First-principles data

When Fe on Ga's site at the intrinsic stacking fault on (111) in GaN (F-43m) (charge 0) is calculated with r²SCAN, the local magnetic moment on Fe in the site adjacent to the fault plane is 3.91 Bohr magnetons and the local magnetic moment on Fe in the bulk-like region away from the fault is 3.89 Bohr magnetons.

When substitutional Fe solute on the Zn site at a coherent (111) twin boundary in zinc telluride (ZnTe) (No. 216) (rotation-type twin, total supercell charge +1) is calculated with r²SCAN, the local magnetic moment on Fe in the site adjacent to the fault plane is 3.68 Bohr magnetons and the local magnetic moment on Fe in the bulk-like region away from the fault is 3.68 Bohr magnetons.

We ran r²SCAN on iron on the iridium sublattice at the γ_us configuration for (111) slip by 1/6[11-2] in iridium (Ir) (No. 225) and found that its local magnetic moment on Fe in the site adjacent to the fault plane is 3.16 Bohr magnetons and its local magnetic moment on Fe in the bulk-like region away from the fault is 3.16 Bohr magnetons.

When substitutional Fe on the Ti site (Fe_Ti) in titanium disilicide (TiSi₂) (No. 70) is calculated with PBEsol on r2SCAN geometries, the local magnetic moment on Fe is 0.0 Bohr magnetons.

When substitutional Fe on the Ga site at the (111) intrinsic stacking fault in gallium arsenide (GaAs) (No. 216) (in the q = 0 charge state) is calculated with r2SCAN (VASP), the local magnetic moment on Fe in the site adjacent to the fault plane is 3.57 Bohr magnetons and the local magnetic moment on Fe in the bulk-like region away from the fault is 3.57 Bohr magnetons.

We ran r²SCAN on substitutional Fe on the Al site at the (111) intrinsic stacking fault in aluminum nitride (AlN) (No. 216) (in the q = 0 charge state) and found that its local magnetic moment on Fe in the site adjacent to the fault plane is 3.88 Bohr magnetons and its local magnetic moment on Fe in the bulk-like region away from the fault is 3.85 Bohr magnetons.